Simulation summary

With DFT-r2SCAN, we obtain for intermetallic Y2Ni2Ir5 (space group R-3m, rhombohedral) an average Bader volume per Y atom of 14.1 Å^3, an average Bader volume per Ni atom of 11.6 Å^3 and an average Bader volume per Ir atom of 19.2 Å^3.